Computed values

Task: estimate the PBEsol (partly with r2SCAN force constants) + T-matrix and Boltzmann transport result for zirconium replacing carbon (ZrC) in 3C-SiC (q = 0, Zr displaced into an interstitial–vacancy-like geometry, n_def = 1 × 10²⁰ cm⁻³) (remark: the same calculation in r2SCAN missed its lab check; may not be converged in the phonon mesh; from a small supercell, whose images affect the defect strongly).
Answer: phonon thermal conductivity at 300 K with mean free paths limited to 20 nm by boundary scattering 24.7 W m⁻¹ K⁻¹, phonon thermal conductivity at 300 K with mean free paths limited to 100 nm by boundary scattering 45.3 W m⁻¹ K⁻¹ and phonon thermal conductivity at 300 K with mean free paths limited to 1000 nm by boundary scattering 63.7 W m⁻¹ K⁻¹